Computed values

Compound, Symmetry, System, Functional, Remark, Computed band gap [eV]
ZnAlAsS, R3m, -3.6% biaxial strain in the (0001) plane, MS-B86bl, -, 1.56
NiAs-type titanium arsenide, -, -, r2SCAN, -, 0.00
NaErSe₂, "R3̄m, no. 166", -, HSE06, doubtful, 2.65
CsNaCdTe₂, "I4̄m2, no. 119", -, HSE06, -, 1.98
AgZrSe₂, "P3̄m1, no. 164", -, HISS, -, 0.00
cesium hexachloropalladate(IV), "Fm3̄m, no. 225", -, HSE06@PBE, -, 2.65
HfVN2, P-6, -, HSE06, -, 0.00
Zn₂SiGePAs₃, "P1, no. 1", -, TASK, -, 1.50